| crystal | space group | theory | bulk modulus [GPa] |
|---|---|---|---|
| Cd3Mg2S4Se | R3m, rhombohedral | MACE-MPA-0 (machine-learned potential) | 50 |
| ordered In0.2Al0.8Sb | Imm2, orthorhombic | PET-OMAD-S (machine-learned potential) | 50 |
| VGeBi | I4mm, tetragonal | PBEsol | 88 |
| Li2ZnSiS4 | Pmn21 | PBEsol | 47 |
| SnZr2Mg | I4/mmm, tetragonal | HSE06 | 94 |
| YLa3TeSe3At4 | Cm, monoclinic | PET-MAD-S 1.6+D3(BJ) (machine-learned potential) | 19 |
| ordered Pd2Ge0.5Si0.5 | P4/mmm, tetragonal | PBEsol | 169 |
| Ti4AlN2S | P-6m2 | PBEsol | 175 |
| AuPt2Mo | P4/mmm, tetragonal | PBEsol | 247 |
| Mg3IrAu2 | P4/mmm | HSE06 | 104 |
| Sr5N2S2 | C2/m, monoclinic | HSE06 | 52 |
| HfCs2F6 | Fm-3m, cubic | PET-MAD-S 1.6 (machine-learned potential) | 18 |